Calculated properties

| Compound | Functional | Remark | Result |
|---|---|---|---|
| WSe2(0001) deposited on SrMg2Sb2(10-11), lattice match 2 | r2SCAN+rVV10 | - | work of separation per unit area 0.335 J/m^2; minimum atom–atom distance between film and substrate 2.86 Å; interface dipole potential 0.117 eV |
| LiTaO3(11-20) deposited on ZrSe3(001) | r2SCAN+rVV10 | - | work of separation per unit area 0.316 J/m^2; minimum atom–atom distance between film and substrate 2.98 Å; interface dipole potential 0.687 eV |
| Ir3Si(001) deposited on Tb(10-10) | r2SCAN+rVV10 | - | work of separation per unit area 4.79 J/m^2; minimum atom–atom distance between film and substrate 2.56 Å; work function of the film minus that of the substrate 1.91 eV |
| Fm-3m KBr(100) on Fd-3m Si(100), fit 4 | r2SCAN+rVV10 | - | work of separation per unit area 0.291 J/m^2; minimum atom–atom distance between film and substrate 2.44 Å; interface dipole potential -2.05 eV |
| Ga2AsP(100) [zincblende (110)] deposited on YNiBi(110) | r2SCAN+rVV10 | - | work of separation per unit area 1.44 J/m^2; minimum atom–atom distance between film and substrate 2.27 Å; interface dipole potential 1.02 eV |
| I4/mmm MoSi2(110) on P63/mmc RhTe(10-10) | r2SCAN+rVV10 | - | work of separation per unit area 2.20 J/m^2; minimum atom–atom distance between film and substrate 2.26 Å; work function of the film minus that of the substrate -0.604 eV |
| I4/mmm In(101) on P6/mmm SrPd5(10-10) | r2SCAN+rVV10 | - | work of separation per unit area 3.29 J/m^2; minimum atom–atom distance between film and substrate 2.61 Å; work function of the film minus that of the substrate -1.37 eV |
| ZrAl3(001) deposited on AlInP2(001) [zincblende (100)] | r2SCAN+rVV10 | this method failed a lab check: work of separation | work of separation per unit area 1.88 J/m^2 |